Simulation summary

Pt₂Ni₂GeSi₃ (Pm, monoclinic), -1.6% biaxial strain in the (010) plane; DFT (PBEsol); mean atomic volume: 13.6 Å³/atom
ordered Sn₀.₅Ge₀.₁₂₅Si₀.₃₇₅ (R3m, rhombohedral), +1% biaxial strain in the (0001) plane; GFN1-xTB (tight binding); mean atomic volume: 28.2 Å³/atom